## Cu5AuGa2 [I4/mmm]
r²SCAN results
first-neighbor distance r(Cu–Au): 2.63 Å
nearest-neighbour Cu–Cu distance: 2.63 Å
first-neighbor distance r(Cu–Ga): 2.63 Å